| crystal | space group | system | method | remark | result | experiment |
|---|---|---|---|---|---|---|
| K2Te | Fm-3m | +1% biaxial strain in the (110) plane | PBE0@PBE | - | theoretical smallest direct gap 3.522 eV | - |
| orthorhombic Al3GaAs3Sb | Ima2 | - | PBEsol | - | hole mass (harmonic mean over directions) 0.181 m_e | - |
| monoclinic MoW2ZrN4 | P2/m | -2% biaxial strain in the (001) plane | PBEsol | - | theoretical band gap 0.00 eV | - |
| Nb5Si3 | P63/mcm | -3% biaxial strain in the (11-20) plane, other dimensions held | LDA | - | theoretical band gap 0.00 eV | unstrained Nb5Si3 (I4/mcm): band gap = 0 eV (metallic, no gap) |
| cubic Fe4TiCa | F-43m | - | rev-vdW-DF2 | doubtful | magnetic moment 0.86 μB/atom | - |
| hexagonal TiGe | P6_3/mmc | - | PBE | - | density 5.534 g/cm³; mean distance to the nearest neighbour 2.630 Å; lattice constant a 3.598 Å; lattice constant c 6.451 Å; mean distance from the Ti site to its 6 nearest neighbours 2.630 Å | TiGe (orthorhombic, Pmm2): density = 5.86 g/cm³ |
| orthorhombic Al3YLa2O9 | Cmmm | - | PBE | - | longest distance from Al to its first shell of neighbours 1.910 Å | - |
| cubic VCr4CuS8 | F-43m | +3% biaxial strain in the (001) plane, other dimensions held | MACE-MPA-0 (machine-learned potential) | not the ground state | energy relative to the unstrained cell 17.18 meV/atom; mean in-plane stress, positive in tension 4.856 GPa | - |